First-principles data

| Crystal | Space group | Case | Theory | Result |
|---|---|---|---|---|
| stannite Cu2ZnGeS4 | I-42m | - | r²SCAN | highest principal lattice thermal conductivity (LTC) at 300 K from an r2SCAN phonon BTE calculation 9.61 W m⁻¹ K⁻¹ |
| Lu2S2Te | #71 | temperature: 300 | r2SCAN+rVV10 | highest principal lattice thermal conductivity (LTC) at 300 K from an r2SCAN phonon BTE calculation 5.69 W m⁻¹ K⁻¹; isotopically pure average lattice thermal conductivity at 300 K (r2SCAN, BTE) 4.74 W m⁻¹ K⁻¹; r2SCAN+rVV10 four-phonon scattering fraction for heat-carrying modes at 300 K 25 %; thermal-conductivity-weighted median phonon mean free path at 300 K from r2SCAN BTE calculations 24.1 nm; a-axis lattice thermal conductivity at 300 K (r2SCAN, phonon BTE) 5.69 W m⁻¹ K⁻¹; b-axis κl at T = 300 K obtained by solving the BTE with the r²SCAN functional 5.14 W m⁻¹ K⁻¹ |
| Cu2SiTe4Zn | #82 | temperature: 300 | r²SCAN | highest principal lattice thermal conductivity (LTC) at 300 K from an r2SCAN phonon BTE calculation 7.84 W m⁻¹ K⁻¹; isotopically pure average lattice thermal conductivity at 300 K (r2SCAN, BTE) 8.02 W m⁻¹ K⁻¹; τ_4ph⁻¹/τ_tot⁻¹ for heat-carrying modes (r2SCAN-BTE, T = 300 K) 13.1 %; thermal-conductivity-weighted median phonon mean free path at 300 K from r2SCAN BTE calculations 133.1 nm; a-axis lattice thermal conductivity at 300 K (r2SCAN, phonon BTE) 7.84 W m⁻¹ K⁻¹; b-axis κl at T = 300 K obtained by solving the BTE with the r²SCAN functional 7.84 W m⁻¹ K⁻¹ |
| CaPb4Te5 | #87 | temperature: 300 | r2SCAN+rVV10 | highest principal lattice thermal conductivity (LTC) at 300 K from an r2SCAN phonon BTE calculation 1.69 W m⁻¹ K⁻¹; isotopically pure average lattice thermal conductivity at 300 K (r2SCAN, BTE) 1.43 W m⁻¹ K⁻¹; τ_4ph⁻¹/τ_tot⁻¹ for heat-carrying modes (r2SCAN-BTE, T = 300 K) 13.5 %; thermal-conductivity-weighted median phonon mean free path at 300 K from r2SCAN BTE calculations 17.4 nm; a-axis lattice thermal conductivity at 300 K (r2SCAN, phonon BTE) 1.30 W m⁻¹ K⁻¹; b-axis κl at T = 300 K obtained by solving the BTE with the r²SCAN functional 1.30 W m⁻¹ K⁻¹ |